Computed values

Formula & Space group & Case & Functional & Remark & Result & expt. \\
\hline
IrZnGa$_{4}$ & #140 & V$_{\mathrm{Ir}}$ (q = 0), 24-atom cell, from the pure elements & LDA & doubtful: it includes the strain energy of another functional's geometry & energy of formation 2.17 eV & - \\
Ti$_{6}$MoCo$_{5}$ & #12 & Al$_{\mathrm{Co}}$ (site 2 of 3), 1 in 15 & HSE06 & - & spin polarization near E$_{F}$ 52.91 %; largest atomic spin magnetic moment 1.766 μ_B & - \\
PuMn$_{2}$Si$_{2}$ & #139 & (100) slab, 5.7 Å film & CHGNet 0.3.0 (machine-learned potential) & - & surface energy per unit area 1.05 J/m2 & - \\
WO$_{3}$ & #19 & Mo$_{\mathrm{W}}$, 1 in 8 & r²SCAN & - & substitution energy E$_{sub}$ 1.09 eV & - \\
HfTaV$_{2}$Ge$_{2}$ & #99 & Sc$_{\mathrm{Hf}}$, 1 in 4 & HISS & - & density of states within about 0.4 eV of the Fermi energy 0.286 states/eV per atom & - \\
Ca$_{2}$Au$_{3}$InGa$_{4}$ & #115 & Zn$_{\mathrm{In}}$, 1 in 4 & HSE06 & - & substitution energy E$_{sub}$ 0.06 eV & - \\
YScPd4Sn2 & R-3m & - & PET-OMAD-S (machine-learned potential) & without LO-TO splitting & maximum zone-center phonon frequency (no LO-TO splitting) 230 cm^-1 & - \\
Fe2Pt2Ni3 & C2/m & - & GGA-PBEsol & - & density of states within about 0.4 eV of the Fermi energy 1.162 states/eV per atom; spin polarization near E$_{F}$ -53.88 %; largest atomic spin magnetic moment 2.760 μ_B & - \\
RhPt$_{2}$ & #139 & H$_{\mathrm{i}}$ (q = 0), 27-atom cell, Pt-rich & TM & doubtful: it includes the strain energy of another functional's geometry & energy of formation 0.63 eV & - \\
Mg3BN3 & P63/mmc & Cr substituting for Mg (4-fold site), 1 in 18 & GGA-PBEsol & - & total magnetic moment per cell 3.973 μ_B; largest atomic spin magnetic moment 2.790 μ_B & - \\
BaMgCu$_{2}$ & #194 & (11$\bar{2}$0) slab, 9.0 Å film & HSE06 & - & density of states within about 0.2 eV of the Fermi energy 0.442 states/eV per atom & - \\
Na$_{3}$Ca$_{3}$AlSb$_{4}$ & #186 & Sc$_{\mathrm{Ca}}$, 1 in 12 & HSE06 & - & computed energy separation between the highest filled and lowest empty states 0.451 eV & - \\
Ge$_{5}$As & #12 & - & HSE06 & - & average volume per atom 19.4 Å^3/atom & - \\
Mg$_{2}$YSnN & #123 & V$_{\mathrm{N}}$ (q = 0), 30-atom cell & GGA-PBEsol & - & density of states within about 0.4 eV of the Fermi energy 0.207 states/eV per atom & - \\
Mg$_{2}$Zr$_{6}$Co$_{5}$Ru$_{3}$ & #6 & - & MACE-MPA-0 (machine-learned potential) & - & formation energy -0.36 eV atom⁻¹ & - \\
Cu$_{3}$AsSe$_{4}$ & #215 & - & r²SCAN & - & cell parameter a 5.556 Å & - \\
TiNb$_{5}$ & #65 & (100) slab, 9.2 Å film & r²SCAN & - & workfunction 4.59 eV & - \\
SrY$_{2}$Ag$_{2}$Al$_{7}$ & #166 & Ga$_{\mathrm{Al}}$ (7-fold site), 1 in 28 & GGA-PBEsol & - & substitution energy E$_{sub}$ -0.14 eV & - \\
Zn$_{3}$Hg$_{2}$Se$_{2}$Te$_{3}$ & #44 & - & MACE-MPA-0 (machine-learned potential) & - & G$_{VRH}$ 17.35 GPa; Hill-averaged Young's modulus 45.74 GPa; max. Γ phonon freq. (computed cell) 186.7 cm^-1; E$_{mix}$ (ref. Zn$_{5}$Se$_{2}$Te$_{3}$ and Hg$_{5}$Se$_{2}$Te$_{3}$, both Imm2) 13.04 meV/atom; isotropic Poisson ratio (VRH) 0.318; longitudinal wave velocity of the polycrystalline aggregate 3.205 km/s & - \\
TaTi3Cu3 & P6mm & - & r2SCAN+SOC & - & average volume per atom 14.6 Å^3/atom & - \\
FeMoO4 & F-43m & tungsten replacing molybdenum, 1 in every 4 substituted & SOGGA & - & density of states within about 0.4 eV of the Fermi energy 0.386 states/eV per atom; spin polarization near E$_{F}$ -100 %; total magnetic moment per cell 16 μ_B; largest atomic spin magnetic moment 3.504 μ_B & - \\
rhombohedral LaOF & #166 & - & GGA-PBEsol & - & cell parameter a 4.011 Å; c 20.05 Å; density 6.204 g/cc; average nearest-neighbour interatomic distance 2.439 Å; average distance between La and its 8 nearest neighbours 2.480 Å & a = 4.051, c = 20.038 Å (γ); LaOF (CaF2 type, Fm-3m): density = 6 g/cm³ (X-ray density from lattice constants, X-ray diffraction) \\
Ti$_{2}$NbTa$_{2}$C$_{5}$ & #166 & Mg$_{\mathrm{Ti}}$, 1 in 8 & r²SCAN & - & cell parameter a 3.133 Å; c 38.28 Å; average distance from the dopant site to its 6 nearest neighbors 2.259 Å; relative variation of the volume per atom 0.594 % & - \\
AuZn4Ga & P4/mmm & (110) surface, 9.7 Å film & HISS & doubtful: it includes the strain energy of another functional's geometry & surface energy per unit area 0.49 J/m2 & - \\
CoGa$_{2}$Al$_{6}$ & #157 & - & vdW-DF2 & - & density of states within about 0.4 eV of the Fermi energy 0.386 states/eV per atom & - \\
YMoN3 & Pmc21 & (010) surface, 11.8 Å film & mTASK & - & electron affinity (EA) 2.79 eV & - \\
thiospinel Lu$_{2}$FeS$_{4}$ & - & - & HSE06 & - & largest atomic spin magnetic moment 3.623 μ_B & - \\
YZrAs & #139 & V$_{\mathrm{Zr}}$ (q = 0), 30-atom cell, from the pure elements & HSE06 & doubtful: it includes the strain energy of another functional's geometry & energy of formation 0.48 eV & - \\
MnCu$_{4}$S$_{5}$ & #82 & (100) slab, 4.0 Å film & GGA-PBEsol & - & workfunction 5.40 eV & - \\
Ti4Nb4Ir & I4/mmm & - & SevenNet-l3i5 (machine-learned potential) & - & bulk modulus B$_{0}$ 167 GPa & - \\
Pd5Sn & C2/m & (100) surface, 12.4 Å film & GGA-PBEsol & - & surface energy per unit area 1.78 J/m2 & - \\
Mg$_{4}$RhNi & #123 & - & GGA-PBEsol & - & density of states within about 0.4 eV of the Fermi energy 0.411 states/eV per atom & - \\